CoIr3Ru (100) (space group C2/m), 9.7 Å film by PBEsol -> N(E) within ~0.2 eV of EF 1.168 states/eV per atom, near-EF spin polarization -3.04 %, max. atomic spin moment ms 1.631 μ_B
ordered In0.625Ga0.375Se0.625S0.375 (space group Cm) by LDA (remark: doubtful: it includes the strain energy of another functional's geometry) -> formation energy per atom -0.5 eV per atom
In2N7Sc3Y2 (space group R3m), S replacing N (S(N)) (site 3 of 7), 1 in 21 by HSE06 (remark: doubtful: it includes the strain energy of another functional's geometry) -> substitution energy E_sub 0.7 eV
anti-CdI2-type dititanium monoxide, As replacing Ti (As(Ti)), 1 in 18 by r2SCAN -> substitution energy E_sub 1.2 eV
niobium oxydibromide (space group P-1), freestanding sheet, 1 layer by r2SCAN+D3(BJ) -> ionisation energy 6.0 eV
ordered Hf0.25Zr0.75SeTe (space group Cm) by r2SCAN+D3(BJ) -> N(E) within ~0.4 eV of EF 0.179 states/eV per atom
LiInW2O8 (space group C2/c), Zn substituting for Li, 1 in 4 by HSE06 -> calculated width of the largest electronic gap close to EF 4.394 eV, calculated energy gap between occupied and unoccupied states 0.000 eV
Mo2TaTi (110) (space group Cmcm), 10.3 Å film by r2SCAN+SOC -> N(E) within ~0.2 eV of EF 1.124 states/eV per atom
Ta5Nb3C8 (space group P4/mmm), neutral Ta vacancy (site 2 of 2), 32-atom cell by r2SCAN+SOC -> N(E) within ~0.4 eV of EF 0.307 states/eV per atom
Ge7Si4Sn3 (space group Imm2), neutral Sn vacancy (V(Sn)) (site 3 of 3), 28-atom cell, from the pure elements by optB88-vdW (remark: doubtful: it includes the strain energy of another functional's geometry) -> energy of formation 1.8 eV
O7V2Y2 (space group C2/m), S replacing O (S(O)) (site 3 of 3), 1 in 21 by PBEsol -> net spin magnetization integrated over the cell 6 μ_B, max. atomic spin moment ms 0.964 μ_B
Cu3Sn (space group I4/mmm) by r2SCAN -> N(E) within ~0.4 eV of EF 0.270 states/eV per atom
HfSnS2SeTe (space group P1) by LDA (remark: doubtful: it includes the strain energy of another functional's geometry) -> ΔE_mix vs. Pm Hf2S2SeTe and Pm Sn2S2SeTe 25.22 meV per atom
BaIrNiZn (space group R3m) by PBEsol -> formation energy per atom -0.2 eV per atom
AuGaSc (space group P-6m2), Si replacing Ga (Si(Ga)), 1 in 12 by HSE06 (remark: doubtful) -> N(E) within ~0.4 eV of EF 0.359 states/eV per atom
Ag2GaInSr (space group Imm2) by PBEsol -> N(E) within ~0.2 eV of EF 0.507 states/eV per atom, GH 17.69 GPa, Hill-averaged Young's modulus 48.28 GPa, Poisson's ratio (Voigt–Reuss–Hill average) 0.364, longitudinal sound speed in the polycrystalline material 3.415 km s⁻¹, transverse wave speed cT in a polycrystalline solid 1.578 km s⁻¹